First-principles data

| Crystal | Symmetry | Theory | Remark | Ni<sub>3</sub>In–Co<sub>3</sub>In mixing energy (Pm-3m endmembers as reference) [meV per atom] |
|---|---|---|---|---|
| CoNi<sub>5</sub>In<sub>2</sub> | I4/mmm | r2SCAN | doubtful: it includes the strain energy of another functional's geometry | 9.849 |